Relaxed structures from a DFT study of interstitial C near the interface of nitrided SiO2 on 4H-SiC(11-20)

They can include metastable forms and reference structures, such as a clean host or a free molecule. Learned potentials proposed many of the starting structures, and made any amorphous part.

A periodic cell (C69H4N12O60Si107), relaxed in r2SCAN:
252
Lattice="10.6618 0 0 0 10.0772 0 0.2082 1.0451 27.3764" pbc="T T T"
Si 2.631 0.144 0.597
C 2.718 2.111 0.582
Si 8.015 0.387 0.739
Si 0.942 2.862 0.656
Si 9.947 5.371 0.701
Si 6.197 7.8 0.713
C 6.303 9.674 0.704
Si 6.267 2.841 0.791
Si 4.588 5.275 0.789
Si 0.937 7.82 0.787
N 7.852 2.138 0.916
N 0.872 4.627 0.863
N 6.212 4.594 0.906
N 4.623 7.026 0.914
N 10.009 7.122 0.91
N 1.001 9.584 0.858
C 0.038 2.114 2.15
C 8.932 4.655 2.138
C 3.617 9.646 2.13
Si 0.074 0.225 2.178
Si 5.374 0.251 2.203
Si 3.58 2.731 2.215
Si 8.909 2.765 2.186
C 3.582 4.629 2.229
Si 1.818 5.26 2.212
Si 7.163 5.274 2.206
C 1.874 7.14 2.235
C 7.204 7.161 2.157
Si 3.645 7.741 2.216
Si 8.978 7.789 2.189
C 8.96 9.689 2.167
C 5.346 2.134 2.253
Si 2.718 0.21 3.715
Si 8.067 0.241 3.742
C 2.692 2.109 3.738
Si 0.916 2.743 3.733
Si 9.821 5.275 3.736
Si 6.297 7.791 3.737
C 0.938 9.678 3.747
C 6.284 9.683 3.733
C 8.06 2.143 3.758
Si 6.269 2.759 3.77
C 0.933 4.636 3.756
C 6.283 4.653 3.766
Si 4.493 5.267 3.769
C 4.517 7.167 3.772
C 9.829 7.176 3.757
Si 0.956 7.786 3.764
Si 0.059 0.236 5.288
Si 5.392 0.236 5.276
C 0.047 2.129 5.283
C 5.379 2.131 5.295
Si 3.598 2.747 5.282
Si 8.937 2.758 5.295
C 3.603 4.637 5.296
C 8.937 4.647 5.28
Si 1.826 5.269 5.291
Si 7.163 5.28 5.295
C 1.841 7.166 5.296
C 7.174 7.174 5.28
Si 3.619 7.793 5.295
Si 8.948 7.797 5.291
C 3.613 9.682 5.269
C 8.944 9.685 5.283
C 2.714 2.133 6.826
C 8.046 2.137 6.832
Si 0.938 2.757 6.821
Si 6.269 2.761 6.828
C 0.94 4.645 6.827
C 6.273 4.65 6.831
Si 4.495 5.277 6.83
Si 9.829 5.281 6.82
C 4.504 7.173 6.832
C 9.836 7.175 6.825
Si 0.95 7.797 6.826
Si 6.279 7.8 6.816
C 0.946 9.685 6.83
C 6.276 9.688 6.816
Si 2.721 10.317 6.818
Si 8.053 10.32 6.822
C 7.171 7.179 8.349
C 5.379 2.141 8.359
C 10.712 2.137 8.36
Si 3.603 2.763 8.367
Si 8.935 2.762 8.368
C 3.606 4.652 8.364
C 8.938 4.651 8.358
Si 1.83 5.282 8.361
Si 7.164 5.286 8.363
C 1.84 7.177 8.357
Si 3.615 7.803 8.365
Si 8.947 7.802 8.357
C 3.61 9.693 8.361
C 8.944 9.691 8.36
Si 5.387 10.324 8.352
Si 10.72 10.321 8.372
C 2.711 2.143 9.913
C 8.041 2.143 9.909
Si 0.932 2.762 9.9
Si 6.265 2.771 9.893
C 0.938 4.651 9.896
C 6.272 4.659 9.9
Si 4.498 5.289 9.897
Si 9.823 5.283 9.896
C 4.511 7.186 9.902
C 9.841 7.178 9.889
Si 0.957 7.803 9.892
Si 6.287 7.809 9.884
C 0.948 9.692 9.922
C 6.279 9.697 9.883
Si 2.724 10.324 9.91
Si 8.056 10.326 9.899
C 10.704 2.141 11.434
C 5.38 2.16 11.424
C 3.618 4.668 11.433
C 8.923 4.652 11.437
Si 1.834 5.281 11.425
Si 7.15 5.298 11.437
C 1.852 7.188 11.415
C 7.18 7.194 11.413
Si 3.632 7.811 11.443
Si 8.968 7.812 11.423
C 8.943 9.703 11.439
Si 5.399 10.335 11.415
Si 3.592 2.776 11.455
Si 8.919 2.757 11.457
C 3.613 9.708 11.456
Si 10.721 10.321 11.472
Si 9.844 5.299 12.943
C 8.014 2.139 13.032
C 2.666 2.159 13.037
Si 0.892 2.744 12.998
Si 6.247 2.785 12.981
C 0.932 4.644 12.968
C 6.262 4.676 13.02
Si 4.479 5.304 12.994
C 4.556 7.186 13.002
C 9.893 7.186 12.953
Si 0.999 7.805 12.973
Si 6.321 7.814 12.969
C 6.294 9.707 12.954
Si 8.069 10.312 13.005
Si 2.713 10.352 13.009
C 0.956 9.695 13.077
N 2.018 7.123 14.241
N 10.566 2.04 14.299
N 5.225 2.159 14.263
N 3.489 4.641 14.309
N 7.326 7.163 14.267
N 9.014 9.597 14.341
Si 1.88 5.386 14.408
Si 8.94 7.835 14.432
Si 5.363 10.472 14.385
Si 8.984 2.789 14.521
Si 3.64 2.889 14.469
C 8.989 4.686 14.514
Si 7.24 5.406 14.463
Si 3.6 7.834 14.466
C 3.662 9.701 14.488
Si 10.592 10.372 14.541
H 3.146 10.048 15.395
O 6.396 10.156 15.584
O 0.906 5.163 15.719
O 9.637 7.116 15.744
H 8.412 2.298 15.793
O 6.489 4.998 15.834
Si 9.962 5.499 15.885
O 4.239 7.315 15.867
O 3.13 2.539 15.993
O 0.424 10.028 16.072
O 4.177 4.689 17.105
Si 5.746 5.082 17.248
Si 6.442 10.032 17.168
O 9.464 4.977 17.337
Si 3.364 3.331 17.408
Si 4.625 7.637 17.4
O 5.157 9.151 17.581
O 7.79 9.31 17.64
Si 0.551 10.186 17.687
O 6.479 1.425 17.793
O 5.784 6.59 17.827
O 0.316 1.638 18.141
O 1.964 3.637 18.115
O 2.062 9.78 18.124
O 6.42 4.021 18.256
O 3.322 7.507 18.346
O 4.255 2.486 18.474
O 10.152 9.303 18.554
Si 5.856 2.578 18.711
Si 9.84 5.142 18.896
O 0.267 6.355 18.989
Si 8.605 9.354 19.032
Si 0.975 2.787 19.063
Si 2.759 8.769 19.186
O 10.448 3.778 19.52
O 8.587 5.539 19.85
O 8.096 8.105 19.913
O 8.288 10.667 19.937
O 4.007 9.384 19.996
O 6.299 2.35 20.234
O 1.618 8.334 20.244
O 1.779 2.187 20.332
Si 0.75 6.991 20.415
Si 8.534 6.849 20.816
Si 7.197 1.218 20.962
C 1.848 5.654 21.143
O 10.055 7.193 21.315
Si 4.57 9.792 21.448
O 6.156 10.141 21.44
O 3.738 1.034 21.831
Si 2.331 1.813 21.794
O 7.538 6.608 22.058
O 8.006 1.932 22.169
O 1.247 5.168 22.19
O 1.177 0.908 22.502
O 4.304 8.583 22.495
O 9.603 4.067 22.699
O 2.625 3.075 22.76
O 6.943 4.203 22.957
Si 8.242 3.24 23.089
Si 6.843 5.79 23.288
Si 10.776 4.973 23.352
O 5.312 6.314 23.526
Si 4.938 7.886 23.808
O 10.228 6.302 24.044
O 6.391 8.531 24.044
Si 1.007 10.744 24.092
Si 2.263 3.263 24.317
O 10.104 10.718 24.427
O 1.019 4.281 24.488
O 1.837 9.448 24.541
O 8.513 2.769 24.62
O 7.699 5.956 24.668
O 1.706 1.875 24.917
O 8.883 8.235 25.033
O 7.545 10.499 25.048
O 3.558 3.723 25.139
Si 9.094 6.639 25.139
O 4.007 8.205 25.108
Si 8.876 1.313 25.217
Si 7.424 8.909 25.2
Si 2.836 9.119 25.775
O 9.509 6.11 26.609
O 6.905 8.367 26.625
O 3.381 10.443 26.615
Si 4.036 3.981 26.652
O 9.179 1.294 26.797
O 5.591 3.463 26.842
H 0.393 3.579 26.815
O 1.904 8.315 26.828
O 4.11 5.611 26.858
H 5.975 11.068 27.189

A periodic cell (C69H4N12O60Si107), relaxed in r2SCAN:
252
Lattice="10.6618 0 0 0 10.0772 0 0.2082 1.0451 27.3764" pbc="T T T"
Si 2.622 0.133 0.591
C 2.711 2.1 0.561
Si 0.933 2.851 0.642
Si 8.005 0.376 0.731
Si 9.933 5.359 0.703
Si 6.183 7.791 0.712
C 6.292 9.665 0.704
Si 6.257 2.829 0.784
Si 4.576 5.26 0.778
Si 0.926 7.808 0.782
N 7.843 2.127 0.914
N 0.859 4.615 0.858
N 6.201 4.581 0.901
N 4.611 7.011 0.911
N 9.999 7.11 0.91
N 0.992 9.572 0.853
C 0.031 2.101 2.142
C 8.922 4.642 2.141
C 3.607 9.633 2.127
Si 0.065 0.212 2.174
Si 5.364 0.239 2.201
C 5.336 2.122 2.248
Si 3.571 2.718 2.202
Si 8.901 2.752 2.183
C 3.571 4.615 2.221
Si 1.807 5.246 2.207
Si 7.152 5.26 2.203
C 1.864 7.127 2.232
C 7.193 7.148 2.154
Si 3.634 7.727 2.212
Si 8.968 7.776 2.187
C 8.951 9.677 2.161
Si 2.709 0.195 3.711
Si 8.058 0.226 3.738
C 2.684 2.095 3.73
Si 0.908 2.729 3.727
Si 9.811 5.26 3.736
Si 6.287 7.776 3.735
C 0.928 9.663 3.744
C 6.275 9.669 3.731
C 8.052 2.128 3.756
Si 6.26 2.745 3.766
C 0.924 4.621 3.754
C 6.273 4.639 3.763
Si 4.483 5.251 3.764
C 4.507 7.152 3.77
C 9.819 7.162 3.756
Si 0.947 7.771 3.761
Si 0.051 0.219 5.285
Si 5.384 0.219 5.274
C 0.04 2.113 5.281
C 5.372 2.114 5.293
Si 3.59 2.73 5.277
Si 8.929 2.741 5.293
C 3.594 4.62 5.294
C 8.929 4.631 5.282
Si 1.817 5.252 5.289
Si 7.154 5.263 5.294
C 1.832 7.15 5.294
C 7.165 7.158 5.279
Si 3.611 7.776 5.293
Si 8.94 7.78 5.29
C 3.604 9.665 5.266
C 8.935 9.669 5.281
C 2.708 2.115 6.824
C 8.039 2.119 6.833
Si 0.931 2.739 6.82
Si 6.261 2.743 6.827
C 0.933 4.627 6.828
C 6.265 4.632 6.831
Si 4.488 5.259 6.828
Si 9.821 5.262 6.822
C 4.496 7.155 6.832
C 9.828 7.156 6.826
Si 0.942 7.779 6.825
Si 6.272 7.781 6.816
C 0.939 9.667 6.829
C 6.269 9.669 6.815
Si 2.714 10.299 6.816
Si 8.046 10.302 6.821
C 7.164 7.159 8.35
C 5.373 2.122 8.359
C 10.706 2.117 8.362
Si 3.597 2.743 8.367
Si 8.929 2.742 8.37
C 3.599 4.632 8.365
C 8.932 4.631 8.363
Si 1.823 5.262 8.362
Si 7.157 5.266 8.363
C 1.833 7.157 8.358
Si 3.608 7.783 8.366
Si 8.94 7.782 8.358
C 3.603 9.673 8.361
C 8.937 9.671 8.361
Si 5.381 10.305 8.351
Si 10.713 10.301 8.372
C 2.706 2.121 9.915
C 8.037 2.122 9.913
Si 0.927 2.74 9.903
Si 6.26 2.75 9.893
C 0.933 4.629 9.899
C 6.268 4.638 9.901
Si 4.493 5.267 9.898
Si 9.818 5.261 9.902
C 4.505 7.164 9.905
C 9.834 7.157 9.891
Si 0.951 7.781 9.893
Si 6.282 7.787 9.886
C 0.942 9.67 9.922
C 6.273 9.675 9.882
Si 2.718 10.303 9.91
Si 8.051 10.305 9.9
C 5.377 2.137 11.426
C 10.7 2.118 11.441
C 3.615 4.645 11.437
C 8.92 4.629 11.449
Si 1.829 5.257 11.429
Si 7.147 5.274 11.439
C 1.846 7.163 11.417
C 7.175 7.171 11.416
Si 3.627 7.788 11.449
Si 8.962 7.788 11.426
C 8.937 9.68 11.441
Si 5.394 10.312 11.414
Si 8.915 2.735 11.463
Si 3.588 2.753 11.457
C 3.607 9.685 11.457
Si 10.715 10.298 11.472
C 2.663 2.135 13.041
C 8.014 2.117 13.041
Si 0.888 2.715 13.007
Si 6.246 2.762 12.982
C 0.928 4.617 12.977
C 6.263 4.652 13.02
Si 4.478 5.28 12.998
Si 9.841 5.274 12.96
C 4.551 7.162 13.014
C 9.887 7.161 12.958
Si 0.994 7.779 12.974
Si 6.317 7.789 12.974
C 6.289 9.683 12.952
Si 2.706 10.328 13.007
Si 8.065 10.289 13.007
C 0.95 9.668 13.074
N 2.014 7.098 14.242
N 10.568 2.003 14.316
N 5.221 2.135 14.262
N 3.49 4.617 14.315
N 7.322 7.133 14.275
N 9.007 9.571 14.342
Si 1.881 5.362 14.411
Si 8.936 7.81 14.436
Si 5.352 10.448 14.377
Si 8.986 2.759 14.536
Si 3.639 2.865 14.472
C 8.994 4.661 14.55
Si 7.238 5.375 14.467
Si 3.592 7.813 14.479
C 3.653 9.679 14.487
Si 10.591 10.33 14.545
H 3.141 10.032 15.393
O 6.375 10.118 15.577
O 0.919 5.144 15.73
O 9.642 7.103 15.749
H 8.411 2.262 15.805
O 6.458 4.944 15.816
Si 9.98 5.492 15.918
O 4.2 7.313 15.902
O 3.138 2.516 16.001
O 0.431 9.922 16.062
O 4.156 4.675 17.136
Si 5.736 5.052 17.239
Si 6.438 10.016 17.159
Si 3.35 3.305 17.419
O 9.556 5.045 17.418
Si 4.646 7.61 17.424
O 5.174 9.125 17.612
O 7.811 9.324 17.596
Si 0.544 10.041 17.683
O 6.462 1.413 17.771
O 5.822 6.563 17.795
O 0.333 1.505 18.102
O 1.931 3.571 18.116
O 2.031 9.604 18.159
O 6.417 4 18.251
O 3.405 7.426 18.442
O 4.249 2.477 18.494
O 10.137 9.177 18.565
Si 5.855 2.557 18.708
Si 0.949 2.666 19.028
Si 9.902 5.05 18.995
Si 8.579 9.291 19.013
O 0.454 6.1 19.288
Si 2.774 8.67 19.259
O 10.374 3.588 19.498
O 7.978 8.031 19.822
O 8.642 5.498 19.912
O 8.292 10.596 19.941
O 3.979 9.413 20.029
O 6.326 2.326 20.219
O 1.792 2.093 20.282
O 1.702 8.175 20.358
Si 0.735 6.931 20.658
Si 8.476 6.854 20.8
Si 7.223 1.199 20.96
O 9.954 7.34 21.294
Si 4.569 9.81 21.478
O 6.159 10.152 21.461
Si 2.316 1.788 21.77
O 3.75 1.064 21.877
O 7.495 6.617 22.049
O 8.06 1.942 22.13
C 1.409 5.888 22.083
O 1.174 0.874 22.477
O 2.565 5.952 22.471
O 4.298 8.597 22.509
O 2.518 3.139 22.648
O 9.665 4.09 22.655
O 6.991 4.204 22.932
Si 8.305 3.256 23.05
Si 10.828 5.054 23.298
Si 6.835 5.782 23.29
O 5.305 6.296 23.524
Si 4.918 7.862 23.808
O 6.368 8.523 24.047
O 10.176 6.307 24.059
Si 1.016 10.753 24.076
Si 2.281 3.311 24.245
O 1.078 4.358 24.434
O 10.119 10.711 24.432
O 1.845 9.463 24.54
O 8.559 2.772 24.582
O 7.663 5.957 24.681
O 1.722 1.916 24.84
O 7.545 10.505 25.016
O 3.591 3.703 25.088
O 3.992 8.182 25.113
O 8.86 8.235 25.05
Si 8.88 1.314 25.198
Si 9.059 6.635 25.155
Si 7.404 8.916 25.192
Si 2.83 9.107 25.773
Si 4.034 3.964 26.618
O 9.474 6.099 26.624
O 6.881 8.377 26.618
O 3.373 10.434 26.611
O 9.16 1.291 26.783
O 5.588 3.448 26.832
H 0.384 3.573 26.799
O 4.103 5.592 26.845
O 1.89 8.308 26.822
H 5.962 11.058 27.19

A periodic cell (C69H4N12O60Si107, charge +1, net moment 1 μB), relaxed in r2SCAN:
252
Lattice="10.6618 0 0 0 10.0772 0 0.2082 1.0451 27.3764" pbc="T T T"
Si 2.609 0.148 0.598
C 2.703 2.109 0.561
Si 0.923 2.86 0.641
Si 7.993 0.374 0.742
Si 9.911 5.367 0.697
Si 6.17 7.794 0.711
C 6.281 9.666 0.704
Si 6.257 2.831 0.792
N 0.841 4.625 0.843
Si 4.568 5.262 0.777
Si 0.912 7.817 0.78
N 0.981 9.582 0.849
N 7.842 2.126 0.911
N 6.194 4.585 0.898
N 4.598 7.015 0.902
N 9.985 7.117 0.9
C 0.025 2.107 2.139
C 8.912 4.646 2.136
C 7.184 7.151 2.147
C 3.598 9.638 2.123
Si 0.057 0.218 2.176
Si 5.355 0.243 2.203
C 5.33 2.126 2.249
Si 3.565 2.725 2.206
Si 8.896 2.756 2.184
C 3.56 4.621 2.215
Si 1.794 5.252 2.199
Si 7.144 5.264 2.202
C 1.853 7.132 2.223
Si 3.624 7.731 2.208
Si 8.958 7.781 2.185
C 8.944 9.68 2.164
Si 2.702 0.2 3.712
Si 8.051 0.231 3.741
C 2.678 2.099 3.73
Si 0.903 2.734 3.727
C 0.917 4.626 3.747
Si 9.804 5.265 3.733
Si 6.279 7.781 3.732
C 0.922 9.668 3.742
C 6.268 9.673 3.73
C 8.047 2.132 3.756
Si 6.255 2.749 3.768
C 6.265 4.643 3.761
Si 4.475 5.256 3.761
C 4.499 7.157 3.764
C 9.812 7.166 3.751
Si 0.939 7.775 3.758
Si 0.046 0.224 5.285
Si 5.379 0.223 5.274
C 5.367 2.119 5.294
C 10.698 2.118 5.279
Si 3.586 2.735 5.277
Si 8.925 2.746 5.293
C 3.589 4.625 5.291
C 8.924 4.635 5.279
Si 1.812 5.257 5.284
Si 7.149 5.268 5.291
C 1.827 7.154 5.289
C 7.16 7.162 5.275
Si 3.605 7.781 5.29
Si 8.934 7.785 5.287
C 3.6 9.669 5.265
C 8.931 9.673 5.281
C 2.705 2.119 6.824
C 8.036 2.124 6.833
Si 0.929 2.743 6.818
Si 6.259 2.748 6.826
C 0.929 4.632 6.825
C 6.262 4.636 6.83
Si 4.484 5.263 6.825
Si 9.818 5.267 6.818
C 4.492 7.16 6.829
C 9.824 7.16 6.822
Si 0.938 7.783 6.821
Si 6.268 7.786 6.813
C 0.936 9.672 6.828
C 6.266 9.674 6.814
Si 2.711 10.303 6.815
Si 8.043 10.307 6.82
C 7.162 7.164 8.348
Si 5.379 10.309 8.349
C 5.372 2.126 8.361
C 10.705 2.121 8.361
Si 3.596 2.747 8.365
Si 8.928 2.747 8.368
C 3.598 4.636 8.364
C 8.93 4.635 8.361
Si 1.822 5.266 8.357
Si 7.156 5.27 8.36
C 1.831 7.161 8.354
Si 3.606 7.787 8.363
Si 8.938 7.786 8.354
C 3.602 9.677 8.361
C 8.936 9.675 8.36
Si 10.712 10.306 8.369
C 2.707 2.125 9.917
C 8.037 2.126 9.914
Si 0.927 2.744 9.9
Si 6.261 2.754 9.892
C 0.933 4.633 9.898
C 6.267 4.642 9.902
Si 4.493 5.271 9.895
Si 9.818 5.265 9.897
C 4.505 7.168 9.904
C 9.834 7.161 9.889
Si 0.95 7.785 9.888
Si 6.281 7.792 9.882
C 0.943 9.674 9.921
C 6.273 9.679 9.881
Si 2.718 10.307 9.907
Si 8.051 10.31 9.897
C 5.379 2.141 11.43
C 10.702 2.122 11.441
C 3.616 4.649 11.438
C 8.921 4.633 11.449
Si 1.831 5.261 11.423
Si 7.149 5.279 11.435
C 1.847 7.167 11.415
C 7.176 7.175 11.416
Si 3.628 7.792 11.443
Si 8.963 7.793 11.419
C 8.94 9.685 11.441
Si 5.396 10.316 11.409
Si 8.917 2.739 11.46
Si 3.591 2.757 11.455
C 3.61 9.688 11.458
Si 10.717 10.302 11.467
C 6.293 9.687 12.95
C 2.666 2.137 13.046
C 8.016 2.122 13.045
Si 0.891 2.719 13.002
Si 6.249 2.767 12.982
C 0.931 4.621 12.976
C 6.266 4.657 13.024
Si 4.482 5.282 12.994
Si 9.844 5.278 12.953
C 4.555 7.165 13.016
C 9.889 7.165 12.955
Si 0.996 7.783 12.966
Si 6.32 7.794 12.969
Si 2.713 10.33 13.006
Si 8.069 10.295 13.002
C 0.957 9.672 13.076
N 2.013 7.103 14.242
N 10.574 2.01 14.319
N 5.224 2.14 14.27
N 3.496 4.621 14.32
N 7.324 7.143 14.281
N 9.014 9.578 14.345
Si 1.887 5.364 14.402
Si 8.941 7.817 14.427
Si 5.362 10.456 14.368
Si 8.99 2.764 14.534
Si 3.64 2.868 14.47
Si 7.244 5.383 14.462
Si 3.589 7.812 14.467
C 3.665 9.677 14.495
Si 10.595 10.339 14.531
C 9 4.669 14.553
H 3.145 10.039 15.392
O 6.412 10.143 15.56
O 0.932 5.151 15.732
O 9.652 7.118 15.747
H 8.421 2.273 15.81
O 6.472 4.957 15.827
Si 9.996 5.509 15.9
O 4.17 7.286 15.913
O 3.136 2.525 16.011
O 0.443 9.945 16.07
Si 6.495 10.029 17.131
O 4.162 4.682 17.158
Si 5.747 5.034 17.241
Si 3.351 3.312 17.422
O 9.6 5.092 17.425
Si 4.681 7.593 17.393
O 5.219 9.112 17.559
O 7.886 9.372 17.584
Si 0.565 10.123 17.666
O 6.467 1.399 17.792
O 5.818 6.543 17.828
O 0.311 1.566 18.112
O 1.942 3.606 18.139
O 2.127 9.817 18.12
O 6.423 3.985 18.258
O 4.248 2.471 18.5
O 3.444 7.58 18.488
O 10.226 9.22 18.611
Si 5.857 2.546 18.719
Si 0.951 2.712 19.047
Si 9.849 5.054 19.002
Si 8.635 9.319 19.009
Si 3.116 9.026 19.084
O 10.364 3.616 19.525
O 0.364 6.127 19.469
O 8.001 8.04 19.767
O 8.526 5.464 19.852
O 4.325 9.614 19.938
O 8.336 10.596 19.973
O 6.339 2.307 20.228
O 1.805 2.112 20.285
O 2.059 8.927 20.515
Si 8.259 6.796 20.748
Si 7.298 1.25 20.994
Si 0.428 6.61 21.001
C 1.395 8.202 21.202
O 9.67 7.171 21.488
Si 4.697 9.891 21.513
O 6.268 10.234 21.627
Si 2.327 1.825 21.782
O 3.74 1.049 21.88
O 7.164 6.571 21.888
O 8.143 2.031 22.121
O 1.021 5.575 22.053
O 4.338 8.59 22.418
O 1.161 0.932 22.476
O 2.583 3.161 22.658
O 9.622 4.161 22.788
O 6.921 4.199 22.953
Si 8.268 3.302 23.12
Si 6.729 5.783 23.263
Si 10.819 5.097 23.369
O 5.206 6.299 23.572
Si 4.896 7.895 23.797
O 6.358 8.515 24.023
O 10.252 6.381 24.122
Si 0.962 10.81 24.078
Si 2.317 3.328 24.254
O 1.189 4.46 24.405
O 10.059 10.771 24.389
O 1.791 9.519 24.532
O 8.476 2.798 24.643
O 7.691 6.018 24.552
O 1.656 1.98 24.837
O 8.841 8.28 25.04
O 7.491 10.523 24.998
O 3.63 3.678 25.093
Si 9.054 6.684 25.147
O 3.942 8.255 25.052
Si 8.825 1.327 25.212
Si 7.373 8.934 25.189
Si 2.787 9.158 25.764
Si 4.042 3.962 26.634
O 9.417 6.123 26.617
O 6.845 8.381 26.6
O 3.347 10.473 26.591
O 9.137 1.262 26.783
O 5.593 3.447 26.836
H 0.379 3.577 26.792
O 4.102 5.594 26.835
O 1.87 8.331 26.804
H 5.952 11.067 27.192
